We ran r2SCAN on B1 Co1 Fe1 (P4/mbm) and found that its atomic volume is 9 Å³/atom.
We ran r2SCAN on Mn2Ni3Ge (I4/mmm) and found that its atomic volume is 12 Å³/atom.
We ran r2SCAN on Ga1 Mn2 Si1 Y2 (P4mm) and found that its atomic volume is 20 Å³/atom.
When BaSrAlF7 (P4/nmm) is calculated with r2SCAN, the atomic volume is 14 Å³/atom.